First-principles data

## Rb2AgMnS4 [#70]
r²SCAN+rVV10 results
principal component of the electric field gradient at the manganese site: 0.93 ×10²¹ V/m²
η of the EFG at Mn: 0.12
Mn quadrupolar coupling constant CQ (absolute value): 7.45 MHz
Mn NQR frequency ν_NQR (highest line): 2.23 MHz
principal component of the electric field gradient at the sulfur site: -7.87 ×10²¹ V/m²
η of the EFG at S: 0.84

## ScTaB4 [Immm]
r2SCAN meta-GGA results
principal component of the electric field gradient at the scandium site: 1.94 ×10²¹ V/m²
η of the EFG at Sc: 0.22
Sc quadrupolar coupling constant CQ (absolute value): 10.3 MHz
Sc NQR frequency ν_NQR (highest line): 2.20 MHz
principal component of the electric field gradient at the tantalum site: 9.61 ×10²¹ V/m²
η of the EFG at Ta: 0.35

## Mn5Pt6Al [#65]
r2SCAN meta-GGA results
principal component of the electric field gradient at the aluminum site: 0.41 ×10²¹ V/m²
η of the EFG at Al: 0.52
Al quadrupolar coupling constant CQ (absolute value): 1.44 MHz
Al NQR frequency ν_NQR (highest line): 0.412 MHz

## Ti3MoC4 [#166]
r2SCAN meta-GGA results
principal component of the electric field gradient at the molybdenum site: -4.98 ×10²¹ V/m²
η of the EFG at Mo: 0.00
Mo quadrupolar coupling constant CQ (absolute value): 2.65 MHz
Mo NQR frequency ν_NQR (highest line): 0.795 MHz